{"compound": "Ti2AlC", "space_group": "P63/mmc", "system": "Cl trapped at a vacancy of C, Cl next to 6 Ti", "method": "r2SCAN+rVV10 on rescaled r2SCAN geometries", "remark": "not checked against measurements", "interstitial Cl–vacancy binding energy without zero-point correction (positive = attractive) [eV]": 2.48, "Cl–vacancy binding energy (relative to interstitial Cl, positive for attraction, with r2SCAN ZPE correction) [eV]": 2.46}